Computed values

r²SCAN predicts that pyrochlore iridate Nd2Ir2O7 has a bulk elastic modulus of 209 GPa. r²SCAN gives Pt3Li2P (111) (space group P4_332, #212) (remark: on the Li2Pt3P side of (111), O next to Li and Pt, H to Pt) a dissociative chemisorption energy of H2O with fragments on neighbouring sites at the r²SCAN level of -1.87 eV. r²SCAN gives Re2PtN (space group P-6m2) a formation energy per atom of 0.13 eV/atom. r²SCAN gives high-temperature barium metasilicate a mean specific surface energy of the Wulff polyhedron of 0.69 J m⁻², a Wulff area fraction of the main facet family of 39 %, a Wulff shape flatness of 1.54, an elongation of the crystal's equilibrium form of 1.1, a Wulff crystal sphericity of 0.87 and a formation energy of a 5 nm nanoparticle of -3.132 eV/atom. r2SCAN+rVV10 predicts that ordered Sn0.5Ge0.5Te (space group Pm, #6) has a bulk elastic modulus of 35 GPa. r²SCAN predicts that BaGe (space group P21/c) has a calculated energy band gap of 0.26 eV. r2SCAN+D4 gives AuGe16F31 (space group P1, #1) a net magnetic moment μ of 0.00 Bohr magnetons per atom. r²SCAN gives the (0001) surface of Ta9Sn3N4 (space group P63/mcm) (remark: on (0001), next to Sn) a dissociative adsorption barrier of gas-phase H2 (r2SCAN) of 1.46 eV, a H2 dissociation TS energy (r2SCAN) of 1.46 eV and a dissociative chemisorption energy of H2 with fragments on neighbouring sites at the r²SCAN level of 1.18 eV. HSE06 predicts that ScLiTe2 (space group R-3m, #166) has a calculated energy band gap of 1.20 eV. HSE06 gives SbB3N3Br3 (space group Pmn2_1, #31) a calculated energy band gap of 3.32 eV. r²SCAN predicts that GaCoSc2 (102) (space group P4/mmm, #123) has a surface energy σ of 1.59 J m⁻². r2SCAN+rVV10 predicts that Sr4LaSbTe2Se2 (space group R3m) has a shear elastic modulus of 27 GPa and a modulus of elasticity in tension of 67 GPa. r²SCAN gives hexagonal close-packed aluminum a mean specific surface energy of the Wulff polyhedron of 0.89 J m⁻², a Wulff area fraction of the main facet family of 37 %, a Wulff shape flatness of 1, an elongation of the crystal's equilibrium form of 1.03, a Wulff crystal sphericity of 0.93 and a formation energy of a 5 nm nanoparticle of 0.154 eV/atom. Experiment gives Al (Fm-3m) a mean surface energy of 0.98 J/m². r²SCAN predicts that Zn4Ni (110) (space group Im-3m, #229) (non-spin-polarized) has a surface energy σ of 1.17 J m⁻². r²SCAN gives LaTa3O9 (space group P21/m) a volumetric mass density of 8.01 g/cm^3 and an E_coh of 7.42 eV/atom. r²SCAN gives the (10-1) surface of K3Er2IrS6 (space group C2/m) a surface energy σ of 0.45 J m⁻². r²SCAN predicts that the (103) surface of Ti2MoBe (space group P4/mmm) has a surface energy σ of 2.32 J m⁻². r²SCAN predicts that Mo6MgSe8 (10-2) (space group P-1, #2) has an electron work function of 5.30 eV. r²SCAN gives Cu2IrLa4Si3HCl (space group P3m1, #156) a volume of 21.2 Å3/atom. r²SCAN predicts that Zn4O9As2 (space group P2_1/c, #14) has a bulk elastic modulus of 107 GPa. the study of adsorption in HSE06+D4 (starting from r2SCAN's structures) predicts that Pd8Ba8O23 (001) (space group P-1, #2) has an adsorption energy E_ads of H2O calculated using HSE06 with the D4 dispersion correction of -1.03 eV. r2SCAN+rVV10 predicts that LaCa3AsSe3 (space group I-43m, #217) has a shear elastic modulus of 38 GPa and a modulus of elasticity in tension of 92 GPa. r²SCAN predicts that LiIn7Ge7O28S (001) (space group P1, #1) has a surface energy σ of 0.94 J m⁻². HSE06 gives K4Si5O12 (space group I-4) a calculated direct band gap of 5.84 eV.